Simulation summary

According to transition-state theory on r²SCAN-D4//PBE0-D3(BJ), the gas-phase reaction InH2(CF3) → InH + CHF3 (remark: not checked against measurements) has a log10 of the first-order rate coefficient at the high-pressure limit, in s⁻¹, at 400 °C of -1.4.